Simulation summary

r²SCAN predicts that CuAu-ordered Ga2AsP has an alloy formation enthalpy from the F-43m parent compounds GaP and GaAs of 8.231 meV/atom.
PET-MAD-S 1.6 (machine-learned potential) gives cubic Ga4As3P (space group No. 215) an alloy formation enthalpy from the F-43m parent compounds GaP and GaAs of 7.113 meV/atom.
LDA gives cubic Ga4AsP3 (space group No. 215) an alloy formation enthalpy from the F-43m parent compounds GaP and GaAs of 5.840 meV/atom.